Simulation summary

- Ni₂Si (Pnma), interstitial P diffusion, P on the Si site with that atom kicked out in the ground state, at the highest saddle point for 3D diffusion, where P has 5 Ni and 2 Si neighbors: r²SCAN ħω of P (softer of two modes perpendicular to the path, fixed host) 53 meV, energy ħω of the higher of the two P modes transverse to the diffusion path (frozen lattice) 61 meV